- cobalt nickel silicide CoNi4Si10 [Immm, No. 71]: GFN1-xTB (tight binding) average volume per atom 14.6 A^3/atom
- lithium copper gallium sulfide LiCuGa2S4 [Aem2, No. 39]: DFT-PBEsol (remark: doubtful) average nearest-neighbor distance 2.251 angstrom, c-axis length 10.62 angstrom
- hexagonal La2O3, -0.75% (10-10) biaxial strain: HSE06@PBE calculated band gap 5.68 eV [experiment: unstrained La2O3 (P-3m1): band gap 6.0 eV]
- Cd5S4Se [R3m, No. 160]: DFT-PBEsol average volume per atom 25.5 A^3/atom
- magnesium tin oxide MgSn5O6 [Cm, No. 8], uniaxial [010] strain of +1.6%: CHGNet 0.3.0 (machine-learned potential) average volume per atom 20.0 A^3/atom
- indium aluminum antimonide InAlSb2 [P3m1, No. 156], uniaxial [11-20] strain of +0.75%: DFT-r2SCAN a 4.487 angstrom, c-axis length 7.393 angstrom, density ρ 4.940 g/cc, average nearest-neighbor distance 2.720 angstrom, minimum first-shell distance around Sb 2.681 angstrom, longest Sb–X distance (X = first-shell neighbor) 2.840 angstrom
- tungsten molybdenum oxide W2MoO6 [P3m1, No. 156]: rVV10 average volume per atom 11.6 A^3/atom
- ruthenium tantalum niobium oxide RuTaNbO6 [C2/m, No. 12]: DFT-PBEsol formation energy -2.22 eV/atom